DFT results

Within DFT-PBEsol, Ga$_{6}$InN$_{7}$ (R3m) is found to have a hole mass (harmonic mean over directions) of 0.505 m_e.
Within TM, Br$_{5}$FeRb$_{2}$ (I4mm) (remark: not the ground state; doubtful) is found to have a hole mass (harmonic mean over directions) of 2.756 m_e.
Within DFT (LDA), KScTe$_{2}$ (P6$_{3}$/mmc) is found to have a hole mass (harmonic mean over directions) of 0.276 m_e.
Within AK13, AuCsSe$_{2}$ (P4/mbm) (under 0.5 GPa) (remark: doubtful) is found to have a hole mass (harmonic mean over directions) of 1.570 m_e.
Within DFT-PBEsol, Y2S3 (Fddd) (-2% biaxial strain in the (001) plane) is found to have a hole mass (harmonic mean over directions) of 0.636 m_e, an energy relative to the unstrained cell of 7.278 meV/atom and a mean in-plane stress, positive in tension of -2.212 GPa.
Ba$_{3}$BiNa$_{3}$Sb$_{2}$ (P$\bar{6}$2m) was studied in MVS, where its hole mass (harmonic mean over directions) equals 0.346 m_e.
triclinic tetrathiafulvalene (C$_{6}$H$_{4}$S$_{4}$) (under 1.5 GPa) was studied in PBEsol+D3(BJ), where its hole mass (harmonic mean over directions) equals 1.986 m_e.
YLuO3 (Pnma) (-1.5% biaxial strain in the (100) plane) was studied in DFT-PBEsol, where its hole mass (harmonic mean over directions) equals 0.970 m_e, its energy relative to the unstrained cell equals 5.191 meV/atom and its mean in-plane stress, positive in tension equals -4.010 GPa.
Within r²SCAN+D3(BJ), CH$_{7}$Ga$_{3}$O (P$\bar{1}$) (-3.6% biaxial strain parallel to (010), zero out-of-plane strain) (remark: doubtful) is found to have a hole mass (harmonic mean over directions) of 0.942 m_e.
Within DFT (LDA), F$_{6}$HgMgRb$_{2}$ (Fm$\bar{3}$m) (remark: doubtful) is found to have a hole mass (harmonic mean over directions) of 3.869 m_e.
Within rVV10, C$_{10}$H$_{6}$Se$_{2}$ (P$\bar{1}$) (under 1 GPa) is found to have a hole mass (harmonic mean over directions) of 1.636 m_e.
Within DFT-r2SCAN, PbCdF4 (P4/mmm) (at 5 GPa) is found to have a hole mass (harmonic mean over directions) of 2.223 m_e.